The initial uptake of (cyclopentadienyl)tris(dimethylamido)hafnium after the inhibitor N,N-dimethylaniline (100 Pa; a full layer wherever it stays) on clean (110) surface of tungsten in comparison with amorphous SiO2 bearing 4.1 OH per square nanometer (precursor at 10 Pa) was studied in transition-state theory on r2SCAN+rVV10 (no better than guessing on published processes) (remark: this method missed its lab check on sticking probabilities; first steps on ideal surfaces, not a film's selectivity; one patch of a glass that a learned potential made; the slab has a lower form; this approach missed its lab check on selectivity; uptake on W(110) is rough), where its log10 of the ratio of the uptake rate on W(110) to that on SiO2 at 150 °C equals -19.3, its log10 of the ratio of the uptake rate on W(110) to that on SiO2 at 250 °C equals -17.7 and its log10 of the ratio of the uptake rate on W(110) to that on SiO2 at 350 °C equals -16.6.